First-principles data

With optB88-vdW, we obtain for the point defect Hg_Cd (site 1 of 3) in trigonal Cd3Zn3Se2Te4 (P3m1) (1 in 12) (remark: doubtful: it includes the strain energy of another functional's geometry) a substitution energy of 0.80 eV.